Relaxed structures from a DFT study of interstitial H near the interface of orthorhombic HfO2(100) on amorphous Al2O3

They can include metastable forms and reference structures, such as a clean host or a free molecule. Learned potentials proposed many of the starting structures, and made any amorphous part.

A periodic cell (Al108HHf100O362, charge -1), relaxed in HSE06:
571
Lattice="11.312 11.2991 0 -11.2096 11.2991 0 0 0 24.4026" pbc="T T T"
O -4.12 15.252 0.039
O 7.141 15.252 0.036
O -7.652 8.152 0.113
O 3.608 8.151 0.107
O -3.772 8.671 0.114
O 7.49 8.668 0.111
O -6.773 10.74 0.092
O 4.487 10.74 0.087
O -5.031 12.893 0.09
O 6.229 12.893 0.086
O 1.377 3.401 0.155
O -2.671 6.096 0.162
O 1.431 14.699 0.156
O -6.531 15.776 0.234
O 4.73 15.777 0.234
O -2.618 17.394 0.161
O -1.215 10.049 0.37
O 10.048 10.046 0.373
O -0.172 6.462 0.526
O -9.446 10.959 0.528
O 1.814 10.959 0.523
O -2.256 13.483 0.497
O 9.009 13.482 0.499
O -0.119 17.759 0.526
Hf -4.864 11.069 0.941
Hf 6.398 11.068 0.937
Hf -2.431 4.237 1.138
Hf 4.133 6.371 1.054
Hf -9.31 12.961 1.12
Hf 1.952 12.959 1.118
Hf -2.379 15.537 1.138
Hf 4.185 17.67 1.056
Hf -0.201 8.33 1.215
Hf -0.148 19.626 1.215
Hf 1.068 5.066 1.414
Hf 1.121 16.364 1.415
Hf -3.733 7.195 1.502
Hf -8.016 9.699 1.461
Hf 3.246 9.697 1.454
Hf -1.368 11.921 1.547
Hf 9.894 11.92 1.548
Hf -5.69 14.331 1.461
Hf 5.572 14.33 1.458
Hf -3.682 18.492 1.499
O -7.446 13.106 1.814
O 3.816 13.106 1.81
O -3.115 10.905 1.964
O 8.146 10.904 1.961
O -0.659 4.034 2.076
O 1.543 8.556 2.065
O -0.608 15.332 2.077
O 1.593 19.857 2.071
O -5.353 6.157 2.225
O 5.909 6.155 2.224
O -1.832 7.905 2.406
O 5.09 10.178 2.445
O -1.778 19.202 2.405
O 0.435 1.148 2.483
O 2.804 5.629 2.515
O -6.171 10.181 2.454
O 0.485 12.448 2.482
O -3.912 14.705 2.549
O 7.347 14.705 2.546
O 2.856 16.928 2.515
O -7.401 7.967 2.717
O 3.861 7.965 2.71
O -5.163 12.508 2.68
O 6.099 12.506 2.676
O 1.632 3.387 2.761
O -2.92 5.647 2.778
O -0.709 10.233 2.831
O 1.683 14.686 2.762
O -2.865 16.947 2.78
O -0.659 21.533 2.84
O 0.403 6.359 3.118
O -4.166 8.512 3.112
O 7.096 8.512 3.104
O -8.6 10.882 3.134
O 2.66 10.883 3.127
O 0.456 17.658 3.118
O -1.831 13.056 3.219
O 9.43 13.057 3.216
O -6.326 15.226 3.226
O 4.934 15.226 3.223
Hf -2.474 9.623 3.688
Hf 8.786 9.617 3.686
Hf -6.87 11.931 3.709
Hf 4.392 11.93 3.704
Hf -0.145 2.881 3.763
Hf -4.681 5.106 3.847
Hf 2.12 7.397 3.77
Hf -0.092 14.18 3.764
Hf -4.626 16.404 3.848
Hf 2.173 18.695 3.775
Hf 3.068 4.066 4.107
Hf -1.405 6.333 4.07
Hf -5.94 8.612 4.085
Hf 5.322 8.611 4.077
Hf -10.445 10.849 4.1
Hf 0.814 10.851 4.093
Hf -3.674 13.13 4.071
Hf 7.588 13.129 4.068
Hf 3.12 15.365 4.107
Hf -1.35 17.633 4.071
O 0.949 8.815 4.639
O -3.563 11.062 4.621
O 7.708 11.063 4.617
O -8.037 13.304 4.622
O 3.224 13.302 4.621
O 1.008 20.111 4.65
O -1.292 4.305 4.661
O -5.824 6.575 4.697
O 5.441 6.573 4.698
O -1.234 15.605 4.667
O 0.158 1.287 5.113
O 2.414 5.813 5.116
O -2.074 8.077 5.07
O -6.58 10.359 5.102
O 4.686 10.356 5.084
O 0.209 12.587 5.115
O 2.468 17.11 5.113
O -2.015 19.376 5.069
O -4.293 14.829 5.175
O 6.967 14.827 5.17
O 3.552 8.089 5.345
O -5.427 12.594 5.341
O 5.835 12.59 5.336
O 1.311 3.534 5.379
O -3.194 5.804 5.356
O -7.71 8.089 5.358
O -0.932 10.334 5.393
O 10.341 10.329 5.41
O 1.364 14.834 5.381
O -3.136 17.102 5.36
O -0.188 6.543 5.811
O -4.67 8.822 5.807
O 6.603 8.82 5.794
O -9.178 11.047 5.836
O 2.079 11.048 5.832
O -2.412 13.322 5.827
O 8.848 13.316 5.824
O -6.889 15.579 5.842
O 4.371 15.576 5.841
O -0.129 17.843 5.815
Hf -2.552 4.064 6.396
Hf 4.211 6.338 6.387
Hf -0.304 8.595 6.372
Hf -4.779 10.859 6.369
Hf 6.491 10.855 6.361
Hf -9.265 13.08 6.388
Hf 1.998 13.08 6.386
Hf -2.485 15.365 6.403
Hf 4.26 17.633 6.391
Hf -0.241 19.894 6.384
Hf 0.961 5.115 6.717
Hf -3.53 7.381 6.705
Hf -8.01 9.654 6.734
Hf 3.245 9.65 6.722
Hf -1.272 11.91 6.713
Hf 9.991 11.906 6.715
Hf -5.735 14.157 6.735
Hf 5.522 14.152 6.736
Hf 1.013 16.412 6.722
Hf -3.466 18.685 6.701
O -5.21 6.217 7.247
O -0.725 3.945 7.285
O 6.054 6.235 7.255
O 1.528 8.531 7.262
O -2.986 10.777 7.294
O 8.288 10.763 7.298
O -7.442 12.994 7.288
O 3.821 12.978 7.284
O -0.665 15.253 7.304
O 1.582 19.842 7.292
O 0.469 1.108 7.715
O 2.738 5.637 7.698
O -1.762 7.913 7.741
O 5.041 10.16 7.73
O 0.521 12.402 7.718
O 7.293 14.696 7.743
O 2.784 16.944 7.694
O -1.7 19.215 7.742
O -6.215 10.168 7.778
O -3.96 14.699 7.75
O 1.615 3.369 8.028
O -2.84 5.638 7.964
O -7.366 7.916 7.972
O 3.893 7.908 7.953
O -0.672 10.149 7.97
O -5.085 12.444 8.001
O 6.191 12.426 7.992
O 1.677 14.659 8.025
O -2.784 16.939 7.965
O -0.592 21.453 8.006
O 0.392 6.221 8.44
O -4.105 8.468 8.444
O 7.173 8.474 8.44
O 0.452 17.555 8.447
O 2.694 10.724 8.509
O -8.561 10.754 8.495
O -1.817 13.038 8.484
O 9.433 13.044 8.474
O 4.944 15.234 8.485
O -6.311 15.252 8.483
Hf -0.189 2.846 9.022
Hf -4.659 5.123 8.993
Hf 2.115 7.347 8.975
Hf -2.444 9.667 9.05
Hf 4.449 11.842 9.01
Hf -6.829 11.873 9.026
Hf -4.601 16.423 8.994
Hf 2.181 18.64 8.985
Hf 8.827 9.666 9.059
Hf -0.099 14.121 9.056
Hf -1.405 6.367 9.341
Hf 0.801 10.742 9.262
Hf -10.426 10.759 9.288
Hf -1.347 17.645 9.343
Hf 3.097 3.997 9.361
Hf -5.886 8.541 9.39
Hf 5.379 8.504 9.358
Hf -3.623 13.133 9.4
Hf 7.632 13.125 9.406
Hf 3.142 15.252 9.386
O -5.9 6.506 9.813
O 5.343 6.482 9.821
O 0.83 8.678 9.812
O -3.591 11.111 9.936
O 3.23 13.189 9.918
O -8.022 13.252 9.919
O 0.998 20.053 9.908
O -1.228 4.334 9.979
O 7.702 11.109 9.965
O -1.159 15.624 9.984
O 2.427 5.723 10.228
O 2.501 17.003 10.223
O 0.198 1.189 10.274
O 0.284 12.481 10.298
O -4.223 14.872 10.337
O 7.053 14.869 10.325
O -2.004 8.091 10.393
O 4.786 10.236 10.375
O -1.929 19.375 10.39
O -3.23 5.857 10.515
O -6.537 10.305 10.487
O -3.172 17.148 10.515
O -7.743 8.029 10.633
O 3.485 8.054 10.615
O -1.022 10.395 10.577
O 10.279 10.375 10.605
O 1.303 3.464 10.694
O -5.491 12.639 10.678
O 5.777 12.633 10.662
O 1.398 14.721 10.7
O 6.762 8.847 10.992
O -4.523 8.86 10.993
O -2.355 13.319 11.143
O 8.908 13.32 11.149
O -0.207 6.583 11.18
O 1.764 10.644 11.163
O -9.165 10.882 11.177
O -6.88 15.541 11.215
O 4.435 15.548 11.183
O -0.123 17.864 11.175
Hf 2.045 12.649 11.537
Hf -9.344 12.859 11.494
Hf -2.667 4.142 11.622
Hf 4.063 6.299 11.607
Hf -0.22 8.735 11.606
Hf -2.604 15.434 11.625
Hf 4.148 17.559 11.605
Hf -0.188 19.993 11.623
Hf -4.759 10.825 11.672
Hf 6.451 10.807 11.668
Hf 0.793 5.036 11.879
Hf -3.405 7.395 11.936
H 3.689 11.504 11.918
Hf 0.877 16.286 11.865
Hf -3.369 18.679 11.937
Hf -7.879 9.51 12.087
Hf 3.349 9.614 12.058
Hf -1.192 11.924 12.123
Hf 10.009 11.898 12.144
Hf -5.89 14.042 12.181
Hf 5.357 14.026 12.186
O -5.371 6.807 12.332
O 5.877 6.802 12.324
O -0.858 4.089 12.635
O -2.87 10.663 12.646
O -0.796 15.376 12.627
O 2.353 5.895 12.718
O 8.374 10.642 12.671
O -7.812 13.269 12.72
O 3.407 13.517 12.72
O 2.418 17.201 12.709
O 1.451 8.485 12.798
O 1.551 19.804 12.761
O 0.39 1.619 12.9
O 0.506 12.913 12.898
O -4.109 14.669 12.935
O 7.135 14.69 12.933
O -2.952 5.692 13.069
O -1.602 8.065 13.082
O -0.26 10.307 13.124
O -2.904 16.974 13.07
O -1.568 19.359 13.094
O -0.154 21.6 13.084
O -6.063 9.774 13.159
O 5.222 9.764 13.181
O -5.133 12.224 13.171
O 6.125 12.237 13.167
O -7.453 7.695 13.402
O 3.794 7.694 13.395
O 7.371 8.2 13.823
O -3.876 8.251 13.798
O -1.874 1.942 13.891
Al -0.339 2.952 13.919
O 1.362 3.847 13.884
Al -5.637 7.801 13.858
Al 5.596 7.793 13.852
O -8.403 10.421 13.867
O 2.819 10.384 13.902
O -1.786 13.243 13.883
Al -0.251 14.248 13.917
O 1.389 15.217 13.901
Al 2.097 7.146 14.016
Al -2.571 9.507 14.014
Al 8.631 9.48 14.04
Al 2.154 18.442 14.018
O -6.801 15.073 14.108
Al 2.886 2.881 14.153
Al 1.153 9.857 14.181
Al 2.927 14.302 14.188
O 4.488 15.134 14.169
Al 1.241 21.189 14.159
Al -3.291 14.014 14.33
Al 7.931 14.014 14.328
O 0.31 6.332 14.427
O 0.36 17.675 14.459
Al -3.593 5.727 14.707
Al -1.114 7.334 14.694
Al -3.557 17.026 14.707
Al -1.083 18.64 14.707
O -5.327 6.109 14.795
O 5.907 6.061 14.774
Al -4.826 11.634 14.79
Al 6.405 11.626 14.785
Al -7.061 9.93 14.972
Al 4.184 9.905 14.974
Al 4.462 5.147 15.17
O -3.48 10.532 15.216
O 7.74 10.517 15.23
Al 4.531 16.508 15.202
O 2.747 5.788 15.339
O 1.554 8.379 15.29
O 1.632 19.714 15.26
O -3.205 4.126 15.388
Al 0.966 4.939 15.372
O -1.251 9.02 15.377
O -3.151 15.427 15.392
Al 0.988 16.268 15.392
O 2.801 17.123 15.352
O -1.226 20.331 15.373
O -6.009 8.514 15.462
O 5.238 8.488 15.467
O -4.231 13.11 15.459
O 7.005 13.103 15.462
O -8.852 13.394 15.531
O 2.363 13.447 15.521
O -0.496 3.844 15.562
O 0.768 10.948 15.619
O -10.494 10.952 15.603
O -0.451 15.153 15.57
O -2.358 6.575 15.706
O -2.321 17.873 15.713
O -6.199 11.292 15.776
O 5.034 11.284 15.77
O -8.038 9.93 16.494
O 3.222 9.902 16.508
Al -9.543 12.197 16.483
Al 1.706 12.224 16.469
Al -1.928 3.984 16.624
Al -0.281 9.928 16.57
Al -1.879 15.283 16.632
Al -0.241 21.235 16.552
O 4.429 4.864 16.925
Al 2.2 8.608 16.932
Al -3.073 10.274 16.91
Al 8.174 10.271 16.92
O 4.484 16.205 16.948
Al 2.254 19.927 16.916
Al -5.16 8.124 16.961
Al 6.092 8.116 16.963
O -2.224 2.326 17.243
O 1.152 5.213 17.198
Al -3.915 13.285 17.153
Al 7.339 13.288 17.152
O 1.201 16.528 17.208
O -3.428 8.606 17.289
O 7.826 8.6 17.296
O -2.17 13.625 17.253
Al 2.908 5.64 17.439
O -4.629 6.448 17.418
O -1.48 10.866 17.427
O 9.773 10.87 17.418
O -4.588 17.737 17.412
Al -6.922 10.971 17.46
Al 4.328 10.965 17.456
Al 2.954 16.962 17.451
Al -2.73 6.864 17.626
Al -2.687 18.161 17.634
O 0.476 1.391 17.722
O -3.938 11.596 17.727
O 7.321 11.601 17.733
O 0.524 12.7 17.724
O 3.08 7.356 17.752
O 0.719 9.148 17.804
O -8.418 11.952 17.838
O 2.84 11.963 17.816
O 3.125 18.679 17.755
O 0.765 20.453 17.783
O -5.936 9.388 17.896
O 5.33 9.388 17.895
O -4.793 14.504 17.892
O 6.468 14.514 17.89
Al -5.296 16.141 17.888
Al 5.974 16.153 17.897
O -2.306 5.066 17.964
O -2.256 16.366 17.972
Al -1.188 1.211 18.163
O -0.977 7.14 18.236
Al -1.136 12.506 18.175
O -0.929 18.444 18.236
Al 0.207 5.836 18.569
Al 0.254 17.145 18.578
O -6.172 11.581 18.992
O 5.082 11.581 18.987
Al -9.57 12.394 19.147
Al 1.693 12.396 19.137
O 3.09 5.331 19.269
Al 0.04 8.316 19.288
O 3.135 16.645 19.277
Al 0.089 19.627 19.279
Al -4.337 11.403 19.443
Al 6.916 11.404 19.445
O 1.203 6.978 19.473
O 1.251 18.291 19.474
Al -6.287 9.214 19.582
Al 4.972 9.21 19.578
O -1.129 2.099 19.739
O 1.653 2.845 19.722
O -3.314 6.794 19.715
Al 3.042 7.223 19.727
O -1.074 13.402 19.746
O 1.709 14.147 19.721
O -5.383 16.234 19.653
O 5.877 16.24 19.659
O -3.264 18.093 19.711
Al 3.089 18.536 19.736
O -0.464 4.725 19.758
O 4.962 7.47 19.848
O -8.061 9.189 19.82
O 3.198 9.181 19.811
O -0.411 16.028 19.764
Al -2.268 5.135 19.939
O -6.299 7.474 19.852
Al -2.216 16.432 19.941
O -10.735 11.158 19.955
O 0.527 11.157 19.951
O -2.494 11.469 20.026
O 8.758 11.466 20.036
O -1.474 8.877 20.126
O -1.424 20.181 20.123
Al 3.028 3.878 20.219
Al 3.08 15.185 20.218
O -3.184 3.693 20.3
Al -4.987 6.458 20.33
Al 6.273 6.452 20.325
O -4.867 9.979 20.34
O 6.388 9.979 20.339
O -4.451 12.926 20.348
O 6.804 12.928 20.346
O -6.789 14.132 20.303
O 4.47 14.136 20.3
O -3.132 14.993 20.303
Al 0.061 3.188 20.386
Al -6.779 12.382 20.426
Al 4.482 12.385 20.421
Al 0.118 14.49 20.387
Al -4.973 14.676 20.445
Al 6.286 14.679 20.444
O -8.463 11.864 20.497
O 2.799 11.861 20.484
Al -1.052 10.563 20.643
Al 10.205 10.566 20.647
Al -2.662 13.267 20.621
Al 8.595 13.265 20.619
Al -9.217 10.223 20.731
Al 2.044 10.219 20.722
O 0.817 8.921 20.958
O 0.867 20.225 20.959
Al -2.395 7.678 21.131
Al -2.344 18.979 21.128
O -1.982 5.978 21.558
O -1.933 17.279 21.557
O 3.02 7.156 21.787
O 3.069 18.462 21.79
O 2.497 4.285 21.915
O 5.033 11.611 21.948
O 2.551 15.588 21.916
O -3.55 8.699 22.03
O 7.711 8.698 22.027
O -6.227 11.61 21.951
O 0.198 2.749 22.094
O -4.875 6.25 22.066
Al -4.957 10.267 22.089
Al 6.302 10.266 22.088
O 0.253 14.051 22.096
O -4.825 17.546 22.062
O -5.029 14.818 22.262
O 6.229 14.822 22.26
O 0.463 6.336 22.435
Al 0.273 8.091 22.393
O -8.497 10.079 22.407
O 2.764 10.077 22.399
O -0.999 10.548 22.394
O 10.261 10.548 22.398
O -2.52 13.363 22.391
O 8.738 13.365 22.389
O 0.514 17.635 22.433
Al 0.325 19.391 22.391
O -5.989 8.875 22.542
O 5.271 8.873 22.539
Al 2.123 5.889 22.633
Al 2.174 17.19 22.634
Al -7.688 8.534 22.791
Al 3.572 8.531 22.785
Al 1.771 2.977 22.891
O -1.435 7.972 22.886
Al 1.825 14.278 22.891
O -1.384 19.272 22.884
Al -4.701 7.766 23.103
Al 6.56 7.764 23.099
Al 3.682 11.45 23.093
Al -7.577 11.452 23.098
Al -1.243 5.992 23.284
Al -1.192 17.291 23.283
Al -1.126 2.469 23.406
Al -2.449 9.561 23.389
Al 8.812 9.56 23.389
O -3.862 10.845 23.384
O 7.398 10.843 23.383
O -8.492 12.908 23.391
O 2.769 12.907 23.387
Al -3.973 13.792 23.359
Al -1.072 13.77 23.405
Al 7.282 13.794 23.353
Al -5.187 16.273 23.389
Al 6.074 16.276 23.39
O -1.26 4.219 23.77
O 0.817 8.912 23.818
Al 0.262 10.654 23.792
O -1.208 15.519 23.77
O 0.869 20.209 23.818
Al 0.315 21.951 23.795
O -0.148 1.107 24.214
O -0.098 12.408 24.214
O -5.37 6.67 24.319
O 5.892 6.668 24.317
O 2.424 5.821 24.357
O 2.475 17.121 24.358
